According to r²SCAN+rVV10, a (311)-oriented surface of gamma′-Pt<sub>3</sub>Al (5.8 Å thick) (remark: doubtful: the cells may differ in a second way, such as a distortion that only some of them made, so their differences needn't come from the stated change) has a work function Φ of 5.2 eV.